DFT results

## Mo2Zr2Se3Te5, sheet
DFT-PBE results
remark: doubtful
vacuum work function: 4.53 eV